- AsTaO4 in I4_1/a: MACE-MPA-0+D3(BJ) (machine-learned potential) lowest zone-center optical phonon frequency (negative if imaginary) 62.74 cm-1
- AgAuSc in I4mm, uniaxial [110] strain of -1%: DFT (r2SCAN) lowest zone-center optical phonon frequency (negative if imaginary) 107.8 cm-1
- Al7As2Sb5 in R3m, +2% axial strain along [11-20] at fixed cross-section: PET-OMAD-S (machine-learned potential) lowest zone-center optical phonon frequency (negative if imaginary) 31.28 cm-1
- IrRu3GeSi3 in R3: DFT (r2SCAN) lowest zone-center optical phonon frequency (negative if imaginary) 116.2 cm-1
- AlGa3Se4F4 in P3m1: PET-MAD-S 1.6+D3(BJ) (machine-learned potential) lowest zone-center optical phonon frequency (negative if imaginary) 58.93 cm-1
- Zn3MgS4 in C2/m, lattice parameters set to MgCd3S4 values: DFT-PBEsol lowest zone-center optical phonon frequency (negative if imaginary) -93.77 cm-1
- Mg3Ir2Cu in Cmmm: DFT-PBEsol lowest zone-center optical phonon frequency (negative if imaginary) 60.58 cm-1
- RhNaSe2 in P-3m1: DFT-PBEsol (remark: doubtful: two programs disagree under PBEsol) lowest zone-center optical phonon frequency (negative if imaginary) 132.1 cm-1
- Zn4Au2Pt3Rh3 in I4/mmm, uniaxial [001] strain of -0.8%: SevenNet-0 (machine-learned potential) lowest zone-center optical phonon frequency (negative if imaginary) 59.02 cm-1
- B2 VFe, biaxially strained by -3% in the (001) plane, cell otherwise fixed: DFT (LDA) lowest zone-center optical phonon frequency (negative if imaginary) 222.8 cm-1
- AgPdNb4 in Cmmm: DFT-PBEsol lowest zone-center optical phonon frequency (negative if imaginary) 82.08 cm-1
- In3Ni3Pd2 in P-62m: DFT (r2SCAN) lowest zone-center optical phonon frequency (negative if imaginary) 55.75 cm-1